Calculated properties

Tl3SeF [P2_1/m], (100) slab, slab thickness = 15.2 Å by r²SCAN → computed electronic band gap 0.93 eV
PtHfSe3Te [C2/m] by HSE06+D3(BJ) (remark: doubtful: it includes the strain energy of another functional's geometry) → formation energy -0.83 eV/atom
ZrHf4S8Te2 [P3m1], neutral Te-site vacancy (next to 3 Zr), relative to the pure elements, supercell of 45 atoms by r²SCAN+D3(BJ) → defect formation energy 2.41 eV
Tl4SSe [P-1] by HSEsol → volume 30.6 Å³/atom
Cd2Pb2S3Te [Cm], (010) slab, slab thickness = 10.2 Å by GGA-PBEsol → VBM depth below vacuum 4.88 eV
GaInSe2 [P3m1], sheet, number of layers: 1 by r²SCAN+D3(BJ) → directional harmonic mean hole mass ⟨1/m_h*⟩⁻¹ 3.509 m_0
TaMoRuCoRh4 [Amm2] by GGA-PBEsol → formation energy -0.34 eV/atom
WHfC [P31m] by LDA (remark: doubtful: it includes the strain energy of another functional's geometry) → formation energy -0.47 eV/atom
Ta2NbO6 [P42/mnm], (101) surface, 8.6 Å film by LDA → conduction band minimum below the vacuum level 4.99 eV
zinc-blende CdTe [F-43m] by WC → computed largest spacing between adjacent energy levels near the Fermi level 0.483 eV, computed gap between the highest occupied and lowest unoccupied levels 0.483 eV [lab value: band gap = 1.45 eV (298 K)]
Ti5Sb [Cmmm] by GGA-PBEsol → volume 17.1 Å³/atom
SnNb3S6 [P6_322], neutral S-on-Sn antisite defect, relative to the pure elements, supercell of 40 atoms by HSE (remark: doubtful: it includes the strain energy of another functional's geometry) → defect formation energy 2.63 eV
Ta8Co [I4/mmm], (110) surface, 13.5 Å film by HSE → E_vac − E_F 4.95 eV
Ag2AuMg3, (101) film, ~9 Å slab cut parallel to {310} of the cubic parent structure, with Li occupying the outermost Ag sites by HSE → computed electronic band gap 0.00 eV
Cd2OSe [Pnma], (100) slab, slab thickness = 15.0 Å by r²SCAN+D4 (remark: doubtful: it includes the strain energy of another functional's geometry) → surface energy 0.61 J m⁻²
SrPt2Si [P6222] by r²SCAN → formation energy -1.06 eV/atom
AlAg2Ca5 [Fmmm] by HSE → density of states N(E) averaged over approximately E_F ± 0.4 eV 0.532 states/eV per atom
RhPdNiAl [F-43m] by PBEsol+DMFT → max. long-lived d moment (PM state) 0.736 Bohr magnetons, largest equal-time local magnetic moment of any d shell 1.135 Bohr magnetons
Au3Cr [I4/mmm], neutral Cr-site vacancy, 32-atom cell, Au-rich growth conditions by HSE (remark: doubtful: it includes the strain energy of another functional's geometry) → defect formation energy 0.51 eV
W3MoRu12 [Pmm2], neutral B interstitial, 32-atom cell, from the pure elements by GGA-PBEsol → defect formation energy 0.03 eV
Pd7Fe [Fm-3m], Ni substitutional on Fe, 1/4 substitution by r²SCAN → substitution energy 0.68 eV
CrCsTe2 [R3m], neutral Cs-site vacancy, 28 atoms per supercell by PBEsol+U (remark: doubtful: the moment doesn't fit the electron count, so bands are partly filled on this k-mesh) → net spin magnetisation per cell 20.44 Bohr magnetons, maximum spin magnetic moment on a single atom 3.703 Bohr magnetons
Zr2TaGe2 [P4/mbm], (101) surface, 9.9 Å film by GGA-PBEsol → E_vac − E_F 3.83 eV
TiBaH4 [R-3m], (11-20) slab, slab thickness = 3.4 Å by r²SCAN → z_max − z_min of the slab's atomic positions 2.587 Å, minimum interatomic distance 1.905 Å
AlLiK2H6 [Fm-3m], neutral K-site vacancy, relative to the pure elements, supercell of 40 atoms by HSE (remark: doubtful: it includes the strain energy of another functional's geometry) → defect formation energy 3.76 eV
TaBi2NaO6 [R3], neutral O-site vacancy (2-fold site), relative to the pure elements, supercell of 40 atoms by r²SCAN → defect formation energy 5.00 eV
Bi4RhLa2 [P-4m2], Pb substitutional on Bi (site 2 of 3), 1/16 substitution by r²SCAN+SOC (remark: doubtful: it includes the strain energy of another functional's geometry) → substitution energy 0.25 eV
AlBrI2 [Cm], neutral Al-site vacancy, 36 atoms per supercell by rVV10 → computed largest spacing between adjacent energy levels near the Fermi level 1.290 eV, computed gap between the highest occupied and lowest unoccupied levels 0.000 eV
PtTa2 [I4/mcm] by EAM (force field) → volume 17.8 Å³/atom
YAcNa2S4 [P2/m] by AM05 → computed largest spacing between adjacent energy levels near the Fermi level 2.418 eV, computed gap between the highest occupied and lowest unoccupied levels 2.418 eV
Ba2Ag2CoO2Se2 [I4/mmm], (100) surface, 4.0 Å film by GGA-PBEsol → magnetization M 0.31 μB/atom
NbTa2TiC3 [R3m], neutral Ti-on-Ta antisite defect (site 1 of 2), 28 atoms per supercell by GGA-PBEsol → density of states N(E) averaged over approximately E_F ± 0.4 eV 0.515 states/eV per atom